When matlockite-type YOCl is calculated with r2SCAN+rVV10, the B0 is 88 GPa. When InAl2SbAs2 (Cmc21) is calculated with r2SCAN+rVV10, the B0 is 65 GPa. When Ti₁₃Se₈S₁₈ (P3̄) is calculated with r2SCAN+rVV10, the B0 is 40 GPa. We ran r2SCAN on Li₈Hf₃TiN₈ (Pm) and found that its B0 is 130 GPa. We ran r2SCAN on ScPtSn (F4̄3m) and found that its B0 is 119 GPa. We ran r2SCAN on CaReO₄ (Cmcm) and found that its B0 is 148 GPa. When CsSrMnCrN4 (Pbcm) is calculated with r2SCAN, the B0 is 53 GPa. When LiNi4O8 (C2/m) is calculated with r2SCAN+U, the B0 is 74 GPa.